First-principles data

Calculations on a Zn atom (neighbours O at 1.97, 2.01 and 2.01 Å; H at 1.80 Å; nearest metal Ga at 2.78 Å; 1.8 Å from the defect) at an O vacancy holding one H (charge +1; as H on metal; the missing O was bonded to 1 In, 1 Ga and 1 Zn; nearest metals Ga at 1.8 Å, Zn at 1.9 Å, In at 2.2 Å, Zn at 3.2 Å and Ga at 3.2 Å) in amorphous InGaZnO$_4$ cooled from the melt at 270 K/ps with HSE06 ΔSCF on r2SCAN geometries (remark: not checked against measurements; a learned potential made the glass; without the cell's charged background, about 0.2 eV higher per unit of positive charge) yield a Zn 2p XPS binding energy shift vs. the mean over Zn atoms in the defect-free film of 0.43 eV.
With r2SCAN+rVV10, we obtain for the etch step (*Ge)SiCl3 + Cl(g) → *Ge• + SiCl4(g) (Cl• breaking the last Si-Ge back bond, from the Si side; once the site has reacted with 2 Cl2; Ge in place of three of the site's Si neighbours) on Si(100) 2×1 with both atoms of every dimer bearing one Cl (1.18 nm² surface cell) (remark: not checked against measurements; includes the strain of a crowded layer; other bonds change too) a reaction energy of the product desorption step of 0.32 eV.
Calculations on the reaction [C2H3O2]* + MoOCl4 → Cl* + [C2H3O2]MoOCl3 at a full inhibitor layer of acetic acid (bound by AcOH + OH* → C2H3O2* + H2O; 3.4 per nm²) on a-SiO$_2$ (4.1 OH/nm²) (1.45 nm² supercell) with optB88-vdW//r2SCAN+rVV10 (remark: not checked against measurements; one patch of a glass that a learned potential made; the slab has a lower form) yield an energy of the adsorbed products relative to the separated reactants of -0.54 eV and a net reaction energy with reactants and products at infinite separation of 0.23 eV.
Calculations on the reaction Ru(chd)(CO)3 → Ru(chd)(CO)3* (between the inhibitors; Ru(chd)(CO)3 = tricarbonyl(1,3-cyclohexadiene)ruthenium) at a full inhibitor layer of pyridine (bound by pyridine → pyridine*; 2.5 per nm²) on bare Ru(0001) (1.57 nm² cell, gas at 10 Pa) with transition-state theory on r2SCAN+rVV10 (remark: not checked against measurements; from a constrained structure, not a true saddle; the inhibitors move aside, over an unknown barrier; the top may be a constrained point on the way into the layer; with estimated vibrations) yield a log10 of net reaction events per site per second at 150 °C, disregarding competing reactions of -8.1, a log10 of net reaction events per site per second at 250 °C, disregarding competing reactions of -7.2 and a log10 of net reaction events per site per second at 350 °C, disregarding competing reactions of -6.6.